Within CCSD(T)//PBE0-D3(BJ), the gas-phase reaction Ir(MeCp)(cod) → Ir(cod) + MeCp (cod: 1,5-cyclooctadiene) (remark: not checked against measurements) is found to have an enthalpy change for the reaction at 298 K of 481.8 kJ/mol.
the gas-phase reaction Al(MeCp)I2 → Al(MeCp)I + I was studied in CCSD(T)//PBE0-D3(BJ) (remark: not checked against measurements), where its enthalpy change for the reaction at 298 K equals 314.5 kJ/mol.